Computed values

At the r²SCAN+rVV10 level, IrNiSn₄ (space group P4/mmm, tetragonal) shows a volume of 20.5 Å^3/atom.
At the DFT (r2SCAN) level, the (100) Zr₂ZnN surface (space group Cmcm, orthorhombic) (4.9 Å slab) shows a surface energy σ of 2.12 J m⁻².
At the DFT (PBEsol) level, the (100) surface of MnNiCu2 (space group I-4m2) (5.4 Å film) shows a magnetic moment per atom of 1.12 μB per atom.
According to DFT (PBEsol), a Ge substitutional on P in ordered GaP₀.₅Sb₀.₅ (space group I4̄2d, tetragonal) (on 1 of 10 sublattice sites) has a substitution energy of 1.12 eV.
At the BEEF-vdW level, Zn4SeTe2S (space group Cm) shows a ΔHf of -0.59 eV/atom.
At the HSE06@PBE level, a sheet of BiSbTe₃ (space group P2₁/m, monoclinic) (1-layer) shows a computed E_gap of 1.23 eV.
At the rev-vdW-DF2 level, a (100) film of NbRh₅ (about 8 Å thick, with tantalum in place of the outermost niobium) shows a density of electronic states g(E) within roughly 0.2 eV on either side of the Fermi level of 1.377 states/eV per atom.
At the hybrid DFT (HSE06) level, the (100) V₅Al₃ surface (space group I4̄m2, tetragonal) (7.4 Å slab) shows a density of electronic states g(E) within roughly 0.2 eV on either side of the Fermi level of 0.480 states/eV per atom.
At the MS-B86bl level, a neutral Te interstitial in BeZnTe2 (space group P3m1) (36-atom cell, from the pure elements) (remark: doubtful: it includes the strain energy of another functional's geometry) shows an E_form of 2.72 eV.
At the GAM level, the (101) CaZr₄Zn₅ surface (space group P4/mmm, tetragonal) (9.9 Å slab) shows a work function Φ of 3.49 eV.
According to DFT (PBEsol), Co substituting for Cu in AuCuSi (space group F-43m) (1 in 8) has a density of electronic states g(E) within roughly 0.4 eV on either side of the Fermi level of 0.395 states/eV per atom.
At the DFT (r2SCAN) level, a Co substitutional on Nb (12-fold site) in Nb₅Se₄ (space group I4/m, tetragonal) (on 1 of 15 sublattice sites) shows a density of electronic states g(E) within roughly 0.4 eV on either side of the Fermi level of 0.536 states/eV per atom, a spin polarization ratio near the Fermi energy of -3.92 %, a net spin magnetisation per cell of 1.017 μ_B and a maximum local spin moment of 1.462 μ_B.